Formula & Space group & Functional & Result \\
\hline
C13H10F2N2O3 & P-1 & HSE06 & computed direct band gap 4.35 eV; computed band-gap energy (incl. SOC) 4.32 eV \\
AsBa$_{6}$BiSb$_{2}$ & P2$_{1}$/c & HSE06 & computed direct band gap 1.19 eV; computed band-gap energy (incl. SOC) 0.92 eV; computed direct band gap with SOC 0.97 eV \\
Cs$_{3}$NbPoS$_{3}$ & R3m & r²SCAN+rVV10 & computed direct band gap 2.44 eV; computed band-gap energy (incl. SOC) 1.92 eV \\
CrP2O6 & C2/c & HSE06 & computed direct band gap 4.85 eV \\
Cl$_{6}$Na$_{2}$SrV & R3 & HSE06 & computed direct band gap 4.44 eV \\
B$_{2}$Fr$_{3}$Li$_{2}$NaO$_{6}$ & P$\bar{1}$ & r2SCAN & computed direct band gap 3.64 eV; computed band-gap energy (incl. SOC) 3.65 eV; computed direct band gap with SOC 3.65 eV \\
AgNa$_{2}$PaTe$_{4}$ & P2/m & HSE06 & computed direct band gap 1.00 eV; computed band-gap energy (incl. SOC) 0.79 eV; computed direct band gap with SOC 0.82 eV \\
PaRb$_{2}$SrTe$_{4}$ & P2/m & HSE06 & computed direct band gap 2.08 eV \\
CsBiSnCl6 & P312 & HSE06 & computed direct band gap 3.81 eV; computed band-gap energy (incl. SOC) 2.95 eV; computed direct band gap with SOC 2.95 eV \\
rhombohedral BiAlO3 & R3c & HSE06 & computed direct band gap 4.14 eV; computed band-gap energy (incl. SOC) 3.71 eV; computed direct band gap with SOC 3.72 eV \\
CrPSe2S2 & C2/m & HSE06 & computed direct band gap 1.46 eV \\
K$_{2}$Na$_{2}$NpO$_{4}$ & C2/m & r²SCAN+U & computed direct band gap 0.92 eV; computed band-gap energy (incl. SOC) 0.74 eV \\
InO$_{6}$RuZn$_{2}$ & C2/c & HSE06 & computed direct band gap 2.42 eV \\
MgMn$_{2}$NaO$_{4}$ & P$\bar{1}$ & HSE06 & computed direct band gap 3.22 eV \\
Ag$_{2}$CaS$_{4}$Sn & I$\bar{4}$2m & HSE06 & computed direct band gap 2.10 eV; computed band-gap energy (incl. SOC) 2.09 eV; computed direct band gap with SOC 2.09 eV \\
C4HCl2NO2 & P21/c & HSE06 & computed direct band gap 3.28 eV; computed band-gap energy (incl. SOC) 3.25 eV \\
KYFeCl6 & C2 & HSE06 & computed direct band gap 3.75 eV \\
CeNa$_{2}$SbSe$_{4}$ & P2/m & r²SCAN+rVV10 & computed direct band gap 0.48 eV \\
O$_{8}$PaTi$_{2}$U & P1 & HSE06 & computed direct band gap 1.62 eV \\
As$_{3}$Cd$_{4}$Rb & R$\bar{3}$m & HSE06 & computed direct band gap 0.06 eV; computed band-gap energy (incl. SOC) 0.00 eV \\
AlGaLa$_{2}$O$_{6}$ & C2/m & HSE06 & computed direct band gap 5.44 eV; computed band-gap energy (incl. SOC) 5.32 eV \\
C14H10ClN3S2 & P21 & HSE06 & computed direct band gap 3.84 eV; computed band-gap energy (incl. SOC) 3.84 eV \\
NaAuF6 & R-3 & r2SCAN & computed direct band gap 2.89 eV; computed band-gap energy (incl. SOC) 2.84 eV \\
O$_{5}$OsTl$_{4}$ & I4 & r²SCAN+rVV10 & computed direct band gap 0.59 eV; computed band-gap energy (incl. SOC) 0.47 eV \\